Within r2SCAN meta-GGA, Ti on Hf's site next to interstitial H in monoclinic HfO2 (space group P21/c) (charge +1, atom: Hf with 7 O at 2.06 to 2.21 Å and 1 H at 2.46 Å, 2.5 Å from the defect) is found to have a ground-state Bader charge of Hf of 2.65 e and a Δq<sub>Bader</sub>(Hf) relative to the pristine bulk of 0.00 e.